In2GaN3 (#20), neutral missing gallium atom, 24 atoms/cell | r2SCAN meta-GGA | theoretical gap between the highest occupied and lowest unoccupied levels: 0.178 eV
(110) Pt5Ni4Cu surface (#123), 3.8 Å thick | HSE06 hybrid DFT | magnetic moment per atom: 0.7 μB/atom
MgRuIrGe (#216), neutral ruthenium-on-iridium antisite defect, 32 atoms/cell | M11-L | density of electronic states g(E) within roughly 0.4 eV on either side of the Fermi level: 0.392 states/eV per atom
LaCoBN (#129), aluminum-on-boron substitution, substitution level 1/8 | AM05 | density of electronic states g(E) within roughly 0.4 eV on either side of the Fermi level: 0.369 states/eV per atom
La4IrSe2S (#10) | r2SCAN meta-GGA | density of electronic states g(E) within roughly 0.4 eV on either side of the Fermi level: 0.650 states/eV per atom
Pd2CoCuO4 (#10) | LDA (VWN) | magnetic moment per atom: 0.1 μB/atom
BaPbSn2O6 (#25), potassium-on-barium substitution, substitution level 1/4 | vdW-DF2 (remark: doubtful) | net spin magnetic moment per cell: 0.010 Bohr magnetons | maximum spin magnetic moment on a single atom: 0.001 Bohr magnetons
chalcopyrite cadmium germanium phosphide (#122), cobalt-on-germanium substitution, substitution level 1/8 | HSE06 hybrid DFT (remark: doubtful: it includes the strain energy of another functional's geometry) | substitutional energy: 1.5 eV